First-principles data

RbSnBr2Cl (#140) by r2SCAN+rVV10 -> electron effective mass 0.39 electron masses
Cu4AgZn2 (#71) by r²SCAN -> mean Bader charge (Cu) -0.06 e, mean Bader charge (Ag) -0.19 e, mean Bader charge (Zn) 0.21 e
Pb3Si2O7 (R-3c) by r²SCAN -> bulk modulus 30 GPa
Na2(H6TeO6)(SO4) (Cc) by r²SCAN -> electrons per atom (filled shells, S 3p) 1.2, band centre from the valence band top (filled shells, S 3p) -5.72 eV, electrons per atom (filled shells, O 2p) 5.0, band centre from the valence band top (filled shells, O 2p) -3.00 eV
lithium fluorosulfonate (#12) by r2SCAN+rVV10 -> electron effective mass 0.65 electron masses
C14H20CoN10O8 (#2) by r2SCAN+rVV10 shifted to the HSE06 gap -> onset of direct absorption at 1 per μm 6.07 eV, theoretical onset above band gap 1.58 eV, onset of direct absorption at 10 per μm 6.58 eV, direct absorption at 589 nm 0.00 per μm, efficiency of an ideal solar cell 0.5 μm thick by direct absorption 0.0 %
Y4PdS3 (#65) by r²SCAN -> unscreened plasma energy of free electrons 3.08 eV, least unscreened plasma energy over polarisations 2.83 eV, lowest plasmon 12.88 eV, sunlight absorbed by an opaque piece 50 %, daylight through a 10 nm film 46 %, width of hyperbolic range 0.00 eV
ScMgAuGa (F-43m) by r²SCAN -> permittivity at 633 nm (ε1) -1.2, permittivity at 633 nm (ε2) 14